ZrRu4Si3 (P4/mmm) was studied in HSE06 hybrid DFT, where its enthalpy of formation equals -0.9 eV atom⁻¹.
rhombohedral BeMg3S3Se (R3m, #160) was studied in r2SCAN meta-GGA, where its enthalpy of formation equals -1.4 eV atom⁻¹.
Within DFT (PBEsol), PbFCl-type lanthanum fluorosulfide is found to have an enthalpy of formation of -3.2 eV atom⁻¹.
Within r2SCAN meta-GGA, rhombohedral CaO6SeZn2 (R3, #146) is found to have an enthalpy of formation of -1.6 eV atom⁻¹.